Simulation summary

DFT-PBEsol predicts that Zn/La co-doped BaZrO3 perovskite (1 Zn replacing Zr and 2 La replacing Ba per 8 f.u.) (most favorable arrangement found, cell and ions relaxed, space group P1, referred to pseudo-cubic axes a ≤ b ≤ c) (remark: the same calculation in r2SCAN+rVV10 missed its lab check; the cell is polar, so this may be a frozen ferroelectric's response) has a frequency of the a-polarised soft phonon of 196 cm⁻¹, a soft-mode frequency ωs in the b direction of 135 cm⁻¹, a soft-mode wavenumber along c of 110 cm⁻¹, a ratio of the soft-mode dielectric strength to the ionic permittivity along a of 0.15, a soft-mode dielectric strength normalised to the sum over all polar phonons (E ∥ b) of 0.11 and a fractional soft-mode contribution to ε_ion along c of 0.11.
HSE06 on r2SCAN geometries predicts that BAs in F-43m (in shear on (111) along [1-10], other stresses relaxed) (remark: the same calculation in r2SCAN missed its lab check) has an ideal shear strength τ_max (estimated at the strain where the r2SCAN stress peaks) of 24.2 GPa.
DFT-r2SCAN gives Hf on Al's site next to Si on Al's site in rhombohedral LaAlO3 in R-3c (charge +2) (remark: such values missed their lab check) an O 1s EB(defective) − EB(pristine) in the initial-state picture for an atom 0.2 Å from the defect centre of 1.03 eV, an initial-state chemical shift of the O 1s binding energy with respect to the defect-free host, averaged over 2 atoms located 2.5 Å from the center of the defect of 0.59 eV, an initial-state O 1s core-level binding energy shift relative to the pristine crystal, averaged over 2 atoms at 2.7 Å from the defect center (lower value of 2 inequivalent site types at that distance) of 0.56 eV, an oxygen 1s initial-state chemical shift in binding energy, referenced to the perfect lattice and averaged over the 2 atoms in the higher-valued of 2 distinct sets lying 2.7 Å from the centre of the defect of 0.62 eV, an initial-state chemical shift of the O 1s binding energy with respect to the defect-free host, averaged over 2 atoms located 2.9 Å from the center of the defect of 0.64 eV and an O 1s EB(defective) − EB(pristine) in the initial-state picture for an atom 3.7 Å from the defect centre of 0.64 eV.
DFT-r2SCAN predicts that a missing O atom near the interface of noncrystalline SiO2 with the β-Ga2O3(-201) surface (3.0 Å into the β-Ga2O3 layer from interface 2, site with 4 gallium neighbours) (remark: one site in one model; includes a wider rearrangement of the stack; not converged with the cell's size; the same calculation in HSE06 missed its lab check) has an effective Hubbard correlation energy U of the defect at charge +1 of -1.28 eV.
DD-PBE0 on HSE06 geometries gives Pd at the Ga position (PdGa) in GaN (charge -1, spin 1, about Cs symmetry, nucleus: N with 3 Ga at 1.87 to 1.91 Å and 1 Pd at 2.15 Å, 2.15 Å from the atom with the most spin, mean of 2 alike) a ¹⁴N Fermi contact hyperfine constant of 4.48 MHz, a dipolar hyperfine coupling T of ¹⁴N (A∥ = A_iso + 2T) of 2.28 MHz, a CQ(¹⁴N) of -0.99 MHz and a Voronoi spin population of the atom of 0.116 electrons.
r2SCAN+rVV10 gives the band of the bend of OH bonded to Si (mixed with the Si-O stretch of OH bonded to Si; motion of the slab's own bonds; 2 modes per cell) at the reacting site before the step O-H* + SiMe2(NMe2)2 → O-SiMe(NMe2)2* + CH4 on α-cristobalite SiO2(101) surface with 4.9 single silanol groups per nm² (simulation cell of 1.6 nm²) (remark: such values missed their lab check in r2SCAN+rVV10) a mean harmonic wavenumber weighted by IR intensity of 982 cm⁻¹.
HSE06-D3(BJ)//r2SCAN+rVV10 predicts that the etch step (*C)2(*CF)CF + F(g) → (*C)2CF2 + *CF• (F• breaking the C-C dimer bond) on diamond(100)-(2×1), with one F on each dimer atom (1.01 nm² cell) (remark: not checked against measurements) has an adsorption energy before reaction (negative if bound) of -0.02 eV and a reaction energy referenced to the separated reactants of 1.50 eV.
binary-encounter-Bethe (BEB) theory on Hartree-Fock orbitals with an ωB97M-V threshold predicts that gaseous Zr(OMe)4(NHMe2) (name: (dimethylamine)tetramethoxozirconium) (remark: not checked against measurements) has a total electron ionization cross section at 70 eV of 29.6 Å², a total electron ionization cross section at 100 eV of 29.6 Å², a total electron ionization cross section at 200 eV of 24.3 Å², a total electron ionization cross section at 500 eV of 14.6 Å² and a total electron ionization cross section at 1000 eV of 8.96 Å².
HSE06 on r2SCAN geometries predicts that an In atom (bonded to 6 O; 2.86 Å from the defect) at interstitial H (charge -1; as H on metal; nearest metals In at 1.8 Å, Zn at 1.9 Å, Zn at 2.1 Å, In at 2.9 Å and In at 2.9 Å) in amorphous In-Zn oxide (In:Zn = 1:2) (remark: such values missed their lab check, which had only other elements; a learned potential made the glass; usually not the lowest form at this charge) has a ¹¹⁵In C_Q of -148 MHz.
DFT-r2SCAN gives C at the O position adjacent to C at the O position (CO–CO) in alpha-Al2O3 (lowest-energy configuration for each charge state) (remark: the supercell may bias an open shell's anisotropy; not checked against measurements) a dE_f/dε for biaxial strain in the (001) plane, tension positive, q = 0 of -300 meV/%, a strain derivative of the defect formation energy for uniaxial stress along [100] (tensile strain positive), charge state 0, minimum over defect orientations of -136 meV/% and a strain sensitivity of the defect formation energy under [100] uniaxial tensile stress, signed maximum over orientations (q = 0) of -68 meV/%.
r2SCAN molecular dynamics predicts that one impact of a neutral 25 eV Ar atom on hydroxylated monoclinic HfO2 (-111) with terminal and bridging OH densities of 2.3 and 2.3 nm⁻², after substitution of Cl for OH at 4.6 nm⁻² (impinging normally, impact parameters 0.71 Å (Cl, 1.5 Å above the top) and 0.86 Å (Hf, 0.8 Å below the top), slab 0 K) (remark: an atom too slow to escape was removed all the same; one trajectory, not a mean) has a kinetic energy of the retained atoms at the end of the 247 fs run of 5.42 eV, a change in potential energy ΔU at the end of the trajectory, t = 247 fs of 11.49 eV and an accumulated damping loss E_damp to the surrounding solid at the last time step (t = 247 fs) of 2.39 eV.
B3LYP-D4/C-PCM predicts that INT3 of HF2⁻ attack on the Mo-O bond of the MoO2(OH)-OMoO2OH cluster model of MoO3 in aqueous solution (2 further explicit waters, etchant at 1 mol/L, a path on which the metal first binds the new group; at this point: with the bond whole and a new group other than water on the metal) has a d(Mo–O) for the bond to the leaving group of 2.314 Å.
rev-vdW-DF2 gives the band of the W-F stretch of F bonded to W (one mode per cell) at the reacting site before the step WF5* → WF4* + F* (earlier: WF6 dissociates at its bond to F) on clean Mo(110) surface (simulation cell of 1.1 nm²) (remark: such values missed their lab check in r2SCAN+rVV10) a vibrational frequency in the harmonic approximation of 594 cm⁻¹.
LAK on r2SCAN geometries gives an O atom (bonded to 1 In and 2 Zn; 1.66 Å from the defect) at interstitial H (charge -1; as a hydroxyl; nearest metals Zn at 2.3 Å, In at 2.5 Å, Zn at 2.5 Å, Zn at 2.7 Å and In at 3.0 Å) in amorphous indium-zinc oxide (1:1 In:Zn) (remark: such values missed their lab check; a learned potential made the glass; it may ionize in a larger cell; metals trap two of the electrons, and in HSE06 such forms are almost never as stable as charge +1; includes a lasting rearrangement of the glass; the sign means little, as η is near 1) a ¹⁷O QCC (C_Q) of -4.13 MHz.
DFT-r2SCAN gives a Zn atom (bonded to 3 O and 1 H; to 3 O without the defect; 1.73 Å from the defect) at an O vacancy holding one H (charge -1; as H on metal; the missing O was bonded to 4 Zn; nearest metals Zn at 1.6 Å, Zn at 1.7 Å, Zn at 1.7 Å, Zn at 2.2 Å and Zn at 3.5 Å) in amorphous gallium-zinc oxide (1:5 Ga:Zn) (remark: not checked against measurements; a learned potential made the glass; metals trap two of the electrons, and in HSE06 such forms are almost never as stable as charge +1; without the cell's charged background, about 0.2 eV higher per unit of positive charge; with the core hole its sign may differ) a ΔEB(Zn 1s, initial state) with respect to the pristine-film Zn average of 0.18 eV and an initial-state chemical shift of the Zn 1s XPS binding energy from the same atom's defect-free value of -0.47 eV.
RPBE//rev-vdW-DF2 predicts that the reaction Rh(EtCp)(cod)* → Rh(cyclo[CH2CH2CHCHCH2CHCHCH])(EtCp)* + H* on Rh(211) precovered with 7.3 CO per nm² (1.78 nm² cell, cod: 1,5-cyclooctadiene) (remark: the saddle has no imaginary mode on a rigid slab) has an ETS − E(gas-phase reactant) of 3.83 eV and a transition-state energy relative to that on the clean surface, both referenced to the gas phase of 3.01 eV.
optB88-vdW//rev-vdW-DF2 gives Ni(cyclo[C(CHCH3)CHCHCHCH]) adsorbed at Ni2Al3(10-11) terminated by Al (remark: the same calculation in rev-vdW-DF2 missed its lab check) an energy of formation from Ni(s), CH4(g) and H2(g) of 4.69 eV.
optB88-vdW//rev-vdW-DF2 predicts that the reaction Ti(HN(CH3)2)(N(CH3)2)(NH2)(Cp)* → Ti(N(CH3)2)(NH2)(Cp)* + HN(CH3)2* on N/Ti-terminated TiN(100) (remark: the same calculation in rev-vdW-DF2 missed its lab check) has a transition-state energy relative to the adsorbed reactant of 0.32 eV.
optB86b-vdW on r2SCAN geometries gives vacancy-assisted vanadium migration in RhSi in Pnma, No. 62 (substitutional on the Rh site, paired with a Rh vacancy, b < a < c setting) (remark: the same calculation in r2SCAN missed its lab check; an upper bound) a diffusion activation energy at constant vacancy concentration of 2.59 eV.
r2SCAN on PBEsol geometries gives antisite disorder in Pt2Al3 in P-3m1 (long-range order parameter 0.00, where 1 is ordered and 0 random) (remark: the lattice partly rebuilt itself on relaxing; a cell changed shape, which a film might not allow; not fully relaxed) an estimated relative weight of Al states in the Fermi-level PDOS of 22 % and an estimated relative weight of Pt states in the Fermi-level PDOS of 78 %.
r2SCAN+rVV10 predicts that a single Bi adatom on Cl-terminated Si(111) (one Cl per surface Si atom) (remark: this method missed its lab check on barriers; a barrier under about 0.01 eV isn't resolved; the adatom is metastable, as it's lower once it enters or rearranges the surface) has an Ed (hopping, easiest direction) of 0.008 eV.
r2SCAN+rVV10 predicts that the band of the rock of CH3 bonded to N (the lower in wavenumber of 2 such; 3 modes per cell) at the reacting site after the step SiMe3(NMe2) → SiMe3* + NMe2* on clean InP(110) (simulation cell of 1.5 nm²) (remark: the product may have lower forms) has a minimum harmonic wavenumber among the band's modes of 1072 cm⁻¹ and a harmonic frequency ω of the band's highest-frequency mode of 1139 cm⁻¹.
PBE0-D3(BJ)/SMD//B3LYP-D4 gives the aqueous cleavage of the Si-H bond of SiH-H on an edge of a ten-atom cage cut from silicon and capped with H, as on a (100) face (a cluster model of silicon) by HF with H3O⁺ (3 more waters included explicitly, 1 mol dm⁻³ etchant with its components already associated, proceeds directly with no adduct) (remark: this method missed its lab check) a reactant-complex free energy at 25 °C, referenced to the free reactants of 28.5 kJ/mol, a transition-state Gibbs energy with respect to the separated reactants at 25 °C (Si-F bond forming, Si-H bond breaking, 3 hydrogen transfers) of 97.4 kJ/mol and a Gibbs free energy of the product complex relative to the separated reactants at 25 °C of -28.0 kJ/mol.
DFT-HSE06 gives Hf at the Al position (HfAl) in AlN (charge 0, spin 1/2, about Cs symmetry, nucleus: N with 3 Al at 1.87 to 1.90 Å and 1 Hf at 2.12 Å, 2.12 Å from the atom with the most spin) a ¹⁴N Fermi contact hyperfine constant of 14.7 MHz, a dipolar hyperfine coupling T of ¹⁴N (A∥ = A_iso + 2T) of 1.35 MHz, a CQ(¹⁴N) of -0.81 MHz, a quadrupolar asymmetry parameter ηQ of 0.01, a Voronoi spin population of the atom of 0.034 electrons and a s-orbital spin population in the atom's PAW sphere of 0.005 electrons.
r2SCAN on HSE06 geometries gives Pt at the Ti position (PtTi) in tetragonal SrTiO3 (charge -1, spin 1/2, about C1 symmetry, nucleus: O with 1 Ti at 1.88 Å, 1 Pt at 2.01 Å and 3 Sr at 2.63 to 2.90 Å, 2.01 Å from the atom with the most spin, mean of 2 alike) (remark: some of the distortion may be the host's own) a CQ(¹⁷O) of -5.39 MHz and a Voronoi spin population of the atom of 0.011 electrons.
r2SCAN on r2SCAN+rVV10 geometries predicts that the reaction Si-Si + CH3OH → Si-OCH3 + H-Si of one molecule with one Si-Si bond in Si40C44H60 model of a-SiC:H at 42 at% H (averaged over 3 representative bonds) (remark: barely checked against measurements; the glass is a bond-switching model; probably about 0.2 eV too low, to judge by coupled cluster on molecules; many such bonds gave no path) has a transition state energy ETS (referenced to the free gas and pristine glass) of 3.15 eV and an activation barrier ΔE‡ referenced to the molecule's most stable precursor state at the bond of 1.64 eV.
r2SCAN molecular dynamics gives the recoil ejection of SiCl from the surface of (2×1)-reconstructed Si0.5Ge0.5(100) surface with every dimer atom capped by a single Cl (collective outward surface-normal recoil of 8.721 eV on SiCl, 2 Si-Si and 1 Si-Ge substrate bonds, Si 2.10 Å below the highest atom, 1.22 nm² cell, 0 K, one trajectory) a sum of the sphere-projected local magnetic moments on the SiCl at 120.33 fs of 0.17 μ_B and a sum of the sphere-projected local magnetic moments on the SiCl at 151.7 fs of 0.18 μ_B.
LAK on r2SCAN geometries predicts that a Zn atom (bonded to 4 O; 2.74 Å from the defect) at interstitial H (charge -1; as H on metal; nearest metals Zn at 1.6 Å, Zn at 2.0 Å, Zn at 2.7 Å, Zn at 2.9 Å and Zn at 3.0 Å) in amorphous Ga-Zn oxide (Ga:Zn = 1:2) (remark: such values missed their lab check; a learned potential made the glass; usually not the lowest form at this charge; includes a lasting rearrangement of the glass) has a C_Q(⁶⁷Zn) of 29.7 MHz.
r2SCAN on HSE06 geometries gives W on In's site next to a vacancy of Ga in InGaZnO4 in P2/m (Ga and Zn ordered in rows, charge -1, spin 1/2, on the In site with 6 O at a mean 2.19 Å, about C1 symmetry, nucleus: Ga with 5 O at 1.85 to 2.15 Å, 3.67 Å from the atom with the most spin) (remark: sensitive to the k-mesh; the isotropic part lacks core polarization; in a test radical the isotropic part was over 25% off the all-electron value) an isotropic hf interaction constant a of ⁶⁹Ga of 31.4 MHz and an anisotropic part (A∥ − a_iso)/2 of the ⁶⁹Ga hyperfine interaction of 1.20 MHz.
ωB97M-V//ωB97X-D3(BJ) gives the entrance-channel complex of gas-phase protonolysis, CrO2Cl2 + HN(CH3)2 → CrO2(N(CH3)2)Cl + HCl (multiplicity = 1) (remark: not checked against measurements) a ΔH_298 with respect to the isolated reactants of -59.4 kJ/mol.
r2SCAN on HSE06 geometries predicts that Mg at the Si position adjacent to As at the Si position (MgSi–AsSi) in 4H-SiC (4H polytype, charge +1, spin 1, on the hexagonal site of Si and the quasi-cubic site of Si, about Cs symmetry, nucleus: Si with 4 C at 1.86 to 1.90 Å, 1.86 Å from the atom with the most spin) has a Voronoi spin population of the atom of 0.001 electrons.
DFT-r2SCAN predicts that an N dangling bond (backed by two Si) with added H near the interface of Si3N4 on Si(001) (0.6 Å into the Si from interface 1) (remark: one site in one model; shallow levels aren't counted; a lower structure may be missing) has a most stable charge state over the full Si bandgap of 0.00 e.